Computed values

- isolated neutral As–Pb atom pair, lowest-energy electronic state found: scalar-relativistic r2SCAN highest occupied orbital energy (0.35 Å apart) -3.70 eV, highest occupied orbital energy (0.4 Å apart) -3.90 eV, highest occupied orbital energy (0.45 Å apart) -3.39 eV, highest occupied orbital energy (0.5 Å apart) -2.65 eV, highest occupied orbital energy (0.6 Å apart) -2.56 eV, highest occupied orbital energy (0.7 Å apart) -2.86 eV
- gas-phase reaction SiI3OCH(CH2N(CH3)2)(CH3) → CH3N(CH3)CH2CHCH2 + SiI3OH: PBE0-D3(BJ) (remark: the same calculation in ωB97M-V missed its lab check on main-group barriers) activation enthalpy at 298 K (one step) 212.6 kJ/mol, activation entropy at 298 K and 1 bar (one step) 14 J/(mol K)
- MnP-type PdGe (space group Pnma), axes b < a < c: r2SCAN + Boltzmann transport with electron-phonon scattering (remark: this method missed its lab check) phonon-limited resistivity at 295 K (along a) 13.4 μΩ cm, phonon-limited resistivity at 295 K (along b) 14.1 μΩ cm, phonon-limited resistivity at 295 K (along c) 16.7 μΩ cm, phonon-limited resistivity at 295 K (from the conductivity's mean over directions) 14.6 μΩ cm, electron mean free path at 295 K, as ρλ over the phonon-limited resistivity 10.5 nm
- wurtzite AlN, P incorporated on the Al sublattice, neutral charge state: r²SCAN displacement of P from the lattice site 0.06 Å
- alpha-quartz SiO2, B incorporated on the Si sublattice adjacent to Cu at an interstitial site, charge +1, spin 1/2, about C1 symmetry, nucleus: O with 2 Si at 1.68 to 1.69 Å and 1 Cu at 1.93 Å, 1.93 Å from the atom with the most spin: PBEsol on HSE06 geometries isotropic ¹⁷O hyperfine coupling a -12.1 MHz, axial ¹⁷O hyperfine coupling b (A∥ = a + 2b) -7.72 MHz, quadrupole coupling eQVzz/h of ¹⁷O 5.03 MHz, net spin on the atom (in its Voronoi cell) 0.043 electrons
- a-Ta2O5 functionalized with OH at 4.7 groups/nm², surface Ta atom (bonded to 5 O; 3.6 Å below the surface's top heavy atom; one of 4 alike): r2SCAN+rVV10 (remark: one small patch, and a learned potential made the glass; the surface is metastable, as it has a lower form) shortest bond length Ta-O 1.80 Å, longest bond length Ta-O 2.05 Å
- wurtzite-type CoO(0001) surface with a bridging OH coverage of 5.7 nm⁻² (model of the native oxide of Co), reaction HfCp(OMe)3 → Hf(C5H5)(OMe)2* + OMe* (HfCp(OMe)3 = (cyclopentadienyl)trimethoxohafnium), cell footprint 1.40 nm², gas pressure set to 10 Pa: transition-state theory on rev-vdW-DF2//r2SCAN+rVV10 (remark: this method missed its lab check on sticking probabilities; includes a rearrangement of the surface; other bonds change too; the saddle may be that of another motion; this method nearly closes the oxide's gap; with estimated vibrations) log10 of the rate constant of the reaction from the adsorbed state in s⁻¹ (250 °C) 11.2
- gas-phase dissociative electron attachment e⁻ + LaCl3(NCMe) → LaCl2(NCMe) + Cl⁻, NCMe: acetonitrile: ωB97M-V//ωB97X-D3(BJ) (remark: not checked against measurements) thermochemical threshold energy at 0 K 1.54 eV